Nb, (110) surface slab, ~9 Å thick by LDA -> WF 4.75 eV
FeSe, (10-10) film, about 10 Å thick by PBEsol -> WF 4.96 eV
monoclinic Ge2Si2TaTi in C2, (100) facet, 8.5 Å thick film by PBEsol -> WF 4.38 eV
orthorhombic PtRu3 in Imm2, (100) facet, 8.1 Å thick film by r2SCAN+SOC -> WF 4.76 eV